Simulation summary

VSn3S6Se2 (space group Cm)
functional: r2SCAN+D3(BJ)-ATM
largest spin moment on one atom: 1.079 μB

ScNiC2 (space group P4/nmm), (100) surface, 5.0 Å film
functional: HSE
remark: doubtful: it includes the strain energy of another functional's geometry
surface energy: 2.11 J/m²

Co₂Pd₃Ni intermetallic (space group P1, No. 1)
functional: r²SCAN
magnetic moment: 0.96 μB per atom

barium tin telluride (BaSn₂Te₃) (space group C2/c, No. 15)
functional: GGA-PBEsol
volume: 35.1 Å³ per atom

CaNb2Ru3 (space group P4/mmm)
functional: r²SCAN
elastic constant C33: 211.4 GPa
elastic constant C44: 58.30 GPa
Poisson's ratio (Hill average): 0.273
longitudinal speed of sound in a polycrystal: 5.321 km/s
transverse speed of sound in a polycrystal: 2.975 km/s
elastic Debye temperature: 381.7 K

barium orthothiosilicate (space group P2₁/m, No. 11), neutral Ba vacancy (8-fold site), supercell size: 28 atoms, reference: pure elements
functional: r2SCAN+rVV10
remark: doubtful: it includes the strain energy of another functional's geometry
formation energy: 8.17 eV

Ru₅NiAl₆ intermetallic (space group P4/mmm, No. 123), Mn substitutional on Ru (site 3 of 3), 1 out of 20
functional: DFT-LDA
remark: doubtful: it includes the strain energy of another functional's geometry
substitution energy: 1.04 eV

manganese gallium boride (MnGaB) (space group Cmmm, No. 65)
functional: GGA-PBEsol
volume: 10.7 Å³ per atom

TiV₃ intermetallic (space group Cmcm, No. 63), (001) face, thickness t = 6.3 Å
functional: PET-OMat-S (machine-learned potential)
surface energy: 2.00 J/m²

K3Pb2Cl8 (space group P-1)
functional: PET-MAD-S 1.6 (machine-learned potential)
formation energy: -1.65 eV per atom

Ti₄AgZn intermetallic, (110)-cut slab, roughly 8 angstroms thick
functional: HSEsol
remark: doubtful: the cells may be in different spin or electronic states, so their differences needn't come from the stated change
work function: 4.44 eV

Ag₂AuSn₄ intermetallic (space group C2/m, No. 12)
functional: r2SCAN+SOC
density of states within about 0.4 eV of the Fermi level: 0.382 states/eV per atom

SSeTeZn₃ (space group Imm2, No. 44)
functional: r²SCAN
hole mass (harmonic mean over directions): 0.293 m_e

CdCsHgRbSb₂ (space group P3m1, No. 156), neutral Rb vacancy, 24 atoms per supercell
functional: r²SCAN
mean outward shift of the defect site's first shell of neighbours: -0.020 Å
largest shift of a host atom: 0.111 Å

As₉S₂Se₄ (space group P1̄, No. 2)
functional: vdW-DF-C09
remark: doubtful: the cells may differ in a second way, such as a distortion that only some of them made, so their differences needn't come from the stated change
density of states within about 0.4 eV of the Fermi level: 0.404 states/eV per atom

Ag2ClBr (space group Fmm2), (010) surface, 11.8 Å film
functional: WC
electron affinity: 4.32 eV